Simulation summary

formula  space group  theory  result
CsNaFeO3  Cmcm  r2SCAN+U  electron mass (along c) 0.85 m_e; electron mass (along a) 28 m_e
Mn4P3  C2/m  DFT-r2SCAN  mean Bader charge (Mn) 0.81 e; mean Bader charge (P) -1.08 e
Ni2Rh2IrPt2  C2/m  DFT-r2SCAN  plasma frequency 4.41 eV; rms Fermi velocity 2.85 ×10⁵ m/s; resistivity times mean free path 8.25 ×10⁻¹⁶ Ω m²; lowest plasma frequency 3.84 eV; highest plasma frequency 4.71 eV; resistivity times mean free path along best axis 7.24 ×10⁻¹⁶ Ω m²
La3Ga4Ge4  Immm  DFT-r2SCAN  mean Bader charge (La) 1.43 e; mean Bader charge (Ga) -0.23 e; mean Bader charge (Ge) -0.84 e